DFT results

crystal  space group  case  theory  remark  result
epsilon-Fe2N-type W₂C  -  +2.4% biaxial strain in (101̄0), no Poisson relaxation  PBE  -  density of states within about 0.2 eV of the Fermi energy 0.614 states/eV per atom
intermetallic SrMnSn₂  I4/mmm  -  r²SCAN  not the ground state  density of states within about 0.2 eV of the Fermi energy 0.502 states/eV per atom; spin polarisation in the vicinity of the Fermi level 13.66 %; largest single-site spin moment (m_max) 4.095 μB
beryllium yttrium niobium silicide (Be₂YNbSi₂)  P3̄m1  +2% biaxial strain in (0001), no Poisson relaxation  LDA  -  density of states within about 0.2 eV of the Fermi energy 0.223 states/eV per atom
Heusler MnNi2Ge  Fm-3m  +3% uniaxial strain along [001]  r²SCAN  -  density of states within about 0.2 eV of the Fermi energy 0.540 states/eV per atom; average Fermi velocity 4.878 10⁵ m/s; spin polarisation in the vicinity of the Fermi level -24.24 %; largest single-site spin moment (m_max) 3.710 μB
cubic perovskite YRh₃B  -  -  PBE  -  density of states within about 0.2 eV of the Fermi energy 0.720 states/eV per atom; orientationally averaged unscreened plasma frequency 3.708 eV; (ρλ)_avg over directions 11.97 10⁻¹⁶ Ω m²
VOBr  -  2D sheet  BLYP  -  density of states within about 0.2 eV of the Fermi energy 0.831 states/eV per atom; spin polarisation in the vicinity of the Fermi level 100 %; largest single-site spin moment (m_max) 1.872 μB
NiCo₂SiGe  P3m1  sheared by +4.5% between the [112̄0] and [0001] axes  revTPSS  -  density of states within about 0.2 eV of the Fermi energy 0.754 states/eV per atom
silver indium telluride (AgInTe₂)  R3̄m  -  r²SCAN  -  density of states within about 0.2 eV of the Fermi energy 0.467 states/eV per atom; average Fermi velocity 5.654 10⁵ m/s; Hill-averaged shear modulus GH 20.14 GPa; E_VRH 53.93 GPa; energy relative to the I4̄2d phase 115.0 meV atom⁻¹; Poisson's ratio (Hill) 0.339
molybdenum rhenium sulfide (MoReS₄)  -  2D sheet, ε_biax = -3% in plane  r2SCAN+SOC  -  density of states within about 0.2 eV of the Fermi energy 0.467 states/eV per atom
L12 Ni₃Pt  Pm3̄m  -  LDA  -  density of states within about 0.2 eV of the Fermi energy 1.727 states/eV per atom; spin polarisation in the vicinity of the Fermi level -51.82 %; largest single-site spin moment (m_max) 0.555 μB
magnesium antimonide (Mg₂Sb)  I4/mmm  -  LDA (VWN)  -  density of states within about 0.2 eV of the Fermi energy 0.291 states/eV per atom
vanadium niobium tantalum carbide (VNb₂TaC₄)  R3m  -  r²SCAN  -  density of states within about 0.2 eV of the Fermi energy 0.386 states/eV per atom
intermetallic TaW₂Mo  P2/m  -  rSCAN  -  density of states within about 0.2 eV of the Fermi energy 0.353 states/eV per atom; average Fermi velocity 7.848 10⁵ m/s
nickel silicide (NiSi)  Pm3̄m  constrained to the NiGa lattice  PBE+SOC  -  density of states within about 0.2 eV of the Fermi energy 0.411 states/eV per atom; largest single-site spin moment (m_max) 0.000 μB
hafnium tantalum niobium carbide (HfTa₂NbC₄)  Pmm2  -  MS2  -  density of states within about 0.2 eV of the Fermi energy 0.313 states/eV per atom
lead carbide (PbC₇)  P6̄m2  -  PBE+D3(BJ)  doubtful  density of states within about 0.2 eV of the Fermi energy 0.128 states/eV per atom
silver copper antimonide (AgCu₂Sb)  F4̄3m  P = 4 GPa  SCAN  -  density of states within about 0.2 eV of the Fermi energy 0.277 states/eV per atom; average Fermi velocity 6.286 10⁵ m/s
ε-TaN  P6̄2m  -2% equibiaxial strain in (0001)  PBEsol  -  density of states within about 0.2 eV of the Fermi energy 0.094 states/eV per atom; strain energy Es 20.80 meV atom⁻¹; mean in-plane normal stress in the tension-positive convention -14.65 GPa
WSiC₂  P4̄m2  -  SCAN  -  density of states within about 0.2 eV of the Fermi energy 0.663 states/eV per atom; average Fermi velocity 4.080 10⁵ m/s
niobium tungsten silicide (NbWSi₄)  C2/m  uniaxial [010] strain of +1.5%  PBEsol  -  density of states within about 0.2 eV of the Fermi energy 0.259 states/eV per atom
zirconium tantalum silicide (ZrTaSi₂)  Pmm2  constrained to the TiTaSi₂ lattice  PBEsol  -  density of states within about 0.2 eV of the Fermi energy 0.498 states/eV per atom
CsCl-type YZn  -  -  PBE  -  density of states within about 0.2 eV of the Fermi energy 1.128 states/eV per atom; average Fermi velocity 3.045 10⁵ m/s; orientationally averaged unscreened plasma frequency 4.152 eV; (ρλ)_avg over directions 10.75 10⁻¹⁶ Ω m²
rock-salt CdTe  -  -  PBE  -  density of states within about 0.2 eV of the Fermi energy 0.435 states/eV per atom; average Fermi velocity 5.407 10⁵ m/s
HfZrCN  P3m1  uniaxial [11̄00] strain of -1.2%  PBEsol  -  density of states within about 0.2 eV of the Fermi energy 0.310 states/eV per atom; average Fermi velocity 5.184 10⁵ m/s; strain energy Es 2.389 meV atom⁻¹; applied uniaxial stress (σ > 0 for tension) -5.111 GPa